H-covered Ge(111) with one adatom bound to each topmost Ge, etch step (*Ge)2GeF2 + HF(g) + NH3(g) → (*Ge)GeF3 + *GeH + NH3(g) (HF breaking the Ge-Ge back bond, with NH3 as the proton's relay; once the site has reacted with 1 HF), 1.25 nm² cell / HSE06-D3(BJ)//r²SCAN+rVV10 with a ωB97M-V cluster correction (remark: not checked against measurements) / co-adsorption energy of both molecules before reaction (negative if bound): -0.97 eV / reaction energy (from the separated reactants to the separated products): -0.12 eV / reaction energy (from the separated reactants to the adsorbed products, before desorption): -0.43 eV / desorption energy of the gaseous product: 0.31 eV
low-density amorphous InGaZnO4 (5.24 g/cm³), Ga atom (neighbours O at 1.80, 1.84, 1.86 and 1.88 Å; nearest metal Zn at 3.15 Å; 2.41 Å from the defect) at interstitial H (charge +1; as a hydroxyl; nearest metals Ga at 2.4 Å, In at 2.6 Å, Zn at 3.2 Å, Zn at 3.4 Å and Ga at 3.8 Å) / r²SCAN ΔSCF (remark: not checked against measurements; a learned potential made the glass; the structure isn't a minimum in HSE06; without the cell's charged background, about 0.2 eV higher per unit of positive charge) / core-level Ga 2p binding-energy shift (relative to its element's mean in the defect-free film): 0.35 eV
an extra Cu atom in borosilicate glass with four B to 15 Si, charge +1, mean over cells / DD-PBE0 on r²SCAN geometries (remark: not checked against measurements; the glass is a bond-switching model) / barrier to migrate 10 Å from its lowest site: 0.76 eV
clean Cu(111), Cl atom (bonded to 3 Cu of the surface) of reacted SiMe2Cl2 (split into C2H6ClSi (on Cu) and Cl (on Cu)), coverage 1.14 per nm² / PBEsol ΔSCF on r²SCAN+rVV10 geometries (remark: not checked against measurements; other products may be lower) / core-level Cl 2p3/2 binding-energy shift (relative to Cl bonded to Si in gaseous SiMe2Cl2, after adding the adsorbate-free surface's work function): -2.46 eV